Crystal & Space group & System & Functional & Remark & Result \\
\hline
gas-phase reaction As(OiPr)3 → As(OH)(OiPr)2 + propene & - & - & transition-state theory on PBE0-D3(BJ) & not checked against measurements & log10 of the high-pressure rate constant in s⁻¹ (200 °C) -12.5; log10 of the high-pressure rate constant in s⁻¹ (300 °C) -7.9; log10 of the high-pressure rate constant in s⁻¹ (400 °C) -4.7 \\
the reaction O3* → O2* + O* on Rh(111) precovered with 4.0 Cl per nm² & - & 1.01 nm² cell & RPBE//rev-vdW-DF2 & an adsorbed state may be short-lived; it may split as it lands; a stray imaginary mode, so a lower structure may lie near; no saddle was found on the path & energy of the proposed path's top above the adsorbed reactant 0.13 eV \\
tetragonal AlBaFGe & #129 & cell and coordinates from the r²SCAN meta-GGA & PBEsol & - & ballistic conductance per area (across the (001) plane) 0.00634 ×10¹⁵ S/m²; ballistic conductance per area (across the (100) plane) 0.133 ×10¹⁵ S/m²; ballistic conductance per area (across the (110) plane) 0.139 ×10¹⁵ S/m²; ballistic conductance per area (across the (101) plane) 0.122 ×10¹⁵ S/m²; ballistic conductance per area (across the (111) plane) 0.133 ×10¹⁵ S/m² \\
ALD surface step Si₂H₆* + F* → SiH₃SiH₂* + HF* on Mo(110) with 7.1 nm⁻² of preadsorbed F & - & periodic surface cell of 1.12 square nanometres & r2SCAN+rVV10//rev-vdW-DF2 & the same calculation in rev-vdW-DF2 missed its lab check on clean surfaces' barriers; the layer rearranges into a higher form than its reference, and a lower one may exist; an adsorbate has partly split; an adsorbed state may be short-lived; it may split as it lands & activation barrier from the separately adsorbed reactants 1.86 eV \\
Si(100)-(2×1) with the dangling bond of every dimer atom saturated by one H & - & surface Si atom (bonded to 3 Si, and to N of the adsorbate; 1.2 Å below the adsorbate-free surface's top heavy atom) beside reacted NF3 (split into FN (on Si) and 2 × F (on Si)), adsorbate coverage of 0.85 per nm² & r2SCAN on r2SCAN+rVV10 geometries & other products may be lower & Bader charge of Si (ground state) 0.69 e; Bader charge of Si (with the core hole, counting its charge) -0.40 e \\
cubic AsGa & #216 & H_i at the Ga-terminated core of the 30° Shockley partial, Burgers vector 1/6⟨112⟩, line along ⟨110⟩, glide plane (111), core structure: glide set, with its core atoms paired along the line, one defect per 16.0 Å of line & dielectric-dependent r2SCAN hybrid on r2SCAN geometries & the same calculation in r2SCAN missed its lab check in Si; includes the potential of a charged line, which depends on the cell & binding energy to the dislocation (positive if they attract, charge +1) 1.63 eV \\
Bi2Te3-type In2Te3 & R-3m & r2SCAN structure & PBEsol + Boltzmann transport with a constant mean free path & the same calculation in r2SCAN missed its lab check; without dispersion, so weakly bound layers or chains may lie too far apart; so anisotropic that a polycrystal's value can lie far from the mean & ordinary weak-field Hall coefficient at 295 K (negative if electron-like) (field along a) -3.26 ×10⁻¹⁰ m³/C; ordinary weak-field Hall coefficient at 295 K (negative if electron-like) (field along c) -10.6 ×10⁻¹⁰ m³/C; ordinary weak-field Hall coefficient at 295 K (negative if electron-like) (averaged over directions) -5.71 ×10⁻¹⁰ m³/C \\
InGaZnO₄ in the amorphous phase & - & O atom (neighbours Ga at 1.86 Å (which has 4 O), Zn at 1.97 Å (3 O), In at 2.06 Å (5 O); 2.23 Å from the defect) at an O vacancy (charge 0; the missing O was bonded to 2 Ga and 1 Zn; nearest metals In at 2.1 Å, Zn at 2.1 Å, Ga at 2.2 Å, Ga at 2.9 Å and In at 3.2 Å) & HSE06 on r2SCAN geometries & such values missed their lab check; a learned potential made the glass & quadrupole coupling C_Q of ¹⁷O 5.96 MHz; field-gradient asymmetry η 0.35 \\